DFT results

[HSE06] plutonium(010) surface (space group Fddd, No. 70), slab thickness = 6.9 Å: workfunction = 3.2 eV
[r2SCAN] Ag2Nb3(110) surface (space group I4/mmm, No. 139), slab thickness = 4.7 Å: workfunction = 4.3 eV
[BEEF-vdW] Ba4Zn2In (space group R-3m), (10-11) surface, 4.9 Å film: workfunction = 2.4 eV
[BLYP] Pd2YSb, (11-20) film, about 11 Å thick, orientation given in the ordered crystal's axes, with silver in place of the outermost palladium: workfunction = 3.7 eV
[PBEsol] Zn2Hf3(110) surface (space group P4/mmm, No. 123), slab thickness = 9.1 Å: workfunction = 4.3 eV
[optB88-vdW] ZnIrZr2(010) surface (space group P21/m, No. 11), slab thickness = 8.6 Å: workfunction = 3.4 eV
[HISS] Ga2Ir(10-10) surface (space group P-62m, No. 189), slab thickness = 12.3 Å: workfunction = 4.8 eV
[HSE06] NiHf2AsP(10-10) surface (space group P63/mmc, No. 194), slab thickness = 13.0 Å: workfunction = 3.9 eV
[PBEsol] Fe2CuAl3 (space group P4/mmm), (110) surface, 6.1 Å film: workfunction = 4.8 eV
[r2SCAN] Al5Ir4Nb(101) surface (space group P4/mmm, No. 123), slab thickness = 8.7 Å: workfunction = 4.2 eV
[PBEsol] AlNiRhY2(100) surface (space group Imm2, No. 44), slab thickness = 8.2 Å: workfunction = 3.6 eV
[BLYP] Au2Pd8Te(100) surface (space group C2/m, No. 12), slab thickness = 13.7 Å: workfunction = 4.7 eV
[r2SCAN] Ti4CrAlN2 (space group P-6m2), (11-20) surface, 5.9 Å film (remark: doubtful): workfunction = 3.2 eV
[r2SCAN] Ta5Se2, neutral Ta vacancy (next to 14 Ta) in a sheet, 28-atom cell: workfunction = 3.9 eV
[rMS-RPBEl] YAuCuIn (space group F-43m), (110) surface, 4.8 Å film: workfunction = 3.6 eV
[r2SCAN] Cu6La2Sr, (10-10) film, thickness ≈ 13 Å, indexed as {11-20} in the underlying hexagonal cell, Li substituted for the outermost Cu (remark: doubtful): workfunction = 3.3 eV
[LDA] Mo3Nb2Ta(110) surface (space group P4/mmm, No. 123), slab thickness = 9.0 Å: workfunction = 4.3 eV
[r2SCAN] YAuSi (space group P-6m2), (11-20) surface, 4.3 Å film: workfunction = 3.9 eV
[PBEsol] PtTbP(11-20) surface (space group P-6m2, No. 187), slab thickness = 10.2 Å: workfunction = 4.0 eV
[LDA] RhLaAsO(100) surface (space group P4/nmm, No. 129), slab thickness = 4.1 Å: workfunction = 4.5 eV
[r2SCAN] RuPd2NiGe2 (space group P42/nmc), (001) surface, 19.1 Å film: workfunction = 4.6 eV
[PBEsol] Ag2PO4(001) surface (space group Fddd, No. 70), slab thickness = 5.9 Å: workfunction = 7.5 eV
[PBEsol] GaHf2N(10-10) surface (space group P63/mmc, No. 194), slab thickness = 8.3 Å: workfunction = 4.0 eV
[HSE06] Zr2Sn (space group I4/mcm), (101) surface, 6.6 Å film: workfunction = 3.5 eV
[r2SCAN] Sn2CuBa(001) surface (space group Cmcm, No. 63), slab thickness = 4.6 Å: workfunction = 3.3 eV
[r2SCAN+SOC] BaZn2Bi2 (space group P-3m1), (10-11) surface, 10.8 Å film (remark: doubtful): workfunction = 3.4 eV
[r2SCAN] SnCu2LaSb, (110) film, ~9 Å slab cut parallel to the {100} planes of the tetragonal parent structure: workfunction = 3.9 eV
[r2SCAN] Y4PdCu2Zn, (11-20) film, about 7 Å thick ({110} on the underlying cubic axes), with Au for the outermost Cu: workfunction = 3.4 eV
[PBEsol] NpN (space group Fm-3m), (001) surface, 4.8 Å film: workfunction = 3.0 eV
[r2SCAN] Ni2PdCo2, (10-11) film, about 9 Å thick, orientation given in the ordered crystal's axes, with ruthenium in place of the outermost palladium: workfunction = 4.7 eV
[HSEsol] Co2CaSi2(100) surface (space group I4/mmm, No. 139), slab thickness = 9.6 Å: workfunction = 4.1 eV
[r2SCAN] MnCo (space group Pmma), (100) surface, 5.8 Å film (remark: doubtful): workfunction = 4.6 eV